Y3Ni2Si4 [C2/m] | r2SCAN meta-GGA | colour CIELAB (L*): 73 | colour CIELAB (a*): 2 | colour CIELAB (b*): 2 | colour CIELAB (C*): 3
MgRh2In [Fm-3m] | r2SCAN meta-GGA | bulk modulus: 155 GPa
Mg2TeS [R3m] | r2SCAN+rVV10 | electron effective mass: 0.27 m_e
CsU2(PO4)3 [P21/c] | r2SCAN+U | formation energy: -3.0 eV/atom
AuAsO4 [I-4] | r2SCAN meta-GGA | nearest neighbours (As–O): 1.70 Å | nearest neighbours (Au–O): 1.99 Å
Y6C3SeS2 [C2/m] | r2SCAN meta-GGA | mean Bader basin volume (Y): 14.4 Å³ | mean Bader basin volume (C): 21.2 Å³ | mean Bader basin volume (Se): 29.1 Å³ | mean Bader basin volume (S): 27.1 Å³
antiperovskite Ni3PdN | r2SCAN meta-GGA | site moments (Ni): 0.53 μB | site moments (Pd): 0.25 μB | site moments (N): 0.08 μB
BiGaAl2O6 [C2/c] | r2SCAN meta-GGA | mean Bader charge (Bi): 2.02 e | mean Bader charge (Ga): 1.93 e | mean Bader charge (Al): 2.58 e | mean Bader charge (O): -1.52 e